Simulation summary

Q: What does HSE06 give for Sr2PdAl2Ga (P-6m2)?
A: The formation enthalpy is -0.51 eV per atom.

Q: What does r²SCAN give for ordered In₀.₅Al₀.₅Sb (P4̄m2) (-1% biaxial strain in the (001) plane)?
A: The strain perpendicular to the (001) plane is 0.987 %.

Task: estimate the r2SCAN+D3(BJ)-ATM result for MgLa2HfO6 (C2/m).
Answer: volume 13.0 Å3/atom

Task: estimate the HSE06 result for BeZn₅Se₆ (P3m1).
Answer: theoretical minimum vertical band gap 2.714 eV

Task: estimate the PBEsol+SOC result for B2 MnPd (+5.4% shear strain between [110] and [001]) (remark: not the ground state).
Answer: density of electronic states g(E) within roughly 0.2 eV on either side of the Fermi level 0.582 states/eV per atom, largest on-site spin moment 3.914 μ_B and maximum absolute local orbital moment 0.027 μ_B
In experiments on unstrained MnPd (P4/mmm), the ordered moment is 4.4 μB (for Mn, neutron diffraction).

Task: estimate the PBEsol result for ordered In₀.₇₅Ga₀.₂₅Sb (R3m) (remark: metallic, and in good metals electrons carry most of the heat; the lattice part leaves out scattering by electrons, so may be too high).
Answer: softest optical mode frequency at q = 0 (negative if unstable) 28.08 1/cm, Tr(κ_L)/3 at 300 K 8.866 W/(m K), 300 K lattice thermal conductivity (LTC) transverse to the c axis 9.437 W/(m K) and directionally averaged lattice thermal conductivity at 300 K without isotope scattering 8.921 W/(m K)

Q: What does HSE06 give for EuTi₂Ir₂ (I4/mmm)?
A: The magnetization M is 1.47 μB per atom.

Task: estimate the r²SCAN result for MgPb₃SeTe₃ (R3m).
Answer: conduction-band effective mass 0.43 m_e

Task: estimate the PET-OMat-S+D3(BJ) (machine-learned potential) result for Sr₂PtSe (R3̄m).
Answer: elastic tensor component C44 35.97 GPa, Poisson's ratio (Hill) 0.266, longitudinal wave velocity of the polycrystalline aggregate 3.490 km/s, aggregate shear-wave velocity V_S 1.972 km/s and Debye temperature from elastic wave velocities 212.2 K

Task: estimate the optPBE-vdW result for BiNbO₄ (P2/c).
Answer: formation enthalpy -2.36 eV per atom

Task: estimate the LDA result for Mo₂CoB₂ (Immm) (remark: doubtful: it includes the strain energy of another functional's geometry).
Answer: formation enthalpy -0.57 eV per atom

Task: estimate the optPBE-vdW result for CaInAlF6 (P312).
Answer: volume 17.4 Å3/atom